•N≡Ga3 center near the interface of Al2O3 on GaN(0001), 1.0 Å into the GaN from interface 2, the N face, (000-1), of GaN against Al2O3, total charge +1, reaction: among the atoms of N-H + H on an anion, a step that breaks N-H, O-H, Al-O, Al-O and Al-O and forms N-H, O-Al and O-H by DFT-r2SCAN (remark: one path at one site in one model; a more direct path may be much lower; more than one step, with one saddle converged; not checked against measurements) → transition-state energy relative to an isolated neutral dangling bond, gas-phase H2 and a hole at the valence-band maximum of GaN -1.94 eV
an N dangling bond (backed by two Si) near the interface of Si3N4 on the polar faces of GaN, 1.8 Å into the amorphous Si3N4 from interface 2, the N face, (000-1), of GaN against Si3N4, total charge +1, reaction: among the atoms of N-H + H on an anion, a step that breaks N-H, N-Si and N-H and forms N-H, N-Si and N-H by DFT-r2SCAN (remark: one path at one site in one model; a more direct path may be much lower; more than one step, with one saddle converged; not checked against measurements) → transition-state energy relative to an isolated neutral dangling bond, gas-phase H2 and a hole at the valence-band maximum of GaN -2.34 eV